First-principles data

When Cl4F2K2Pd (space group I4/mmm, No. 139) is calculated with hybrid DFT (HSE06), the calculated E_g (direct) is 2.89 eV and the calculated E_g (with SOC) is 2.34 eV.

When Cl8KNpZn2 (space group R-3, No. 148) is calculated with r2SCAN+U, the main component V_zz of the EFG tensor at K is 0.65 ×10²¹ V/m², the K quadrupolar asymmetry parameter η_Q is 0.00, the modulus of the potassium nuclear quadrupole coupling e²Qq/h is 0.943 MHz, the frequency of the uppermost K NQR line is 0.471 MHz, the main component V_zz of the EFG tensor at Zn is -4.92 ×10²¹ V/m² and the Zn quadrupolar asymmetry parameter η_Q is 0.00.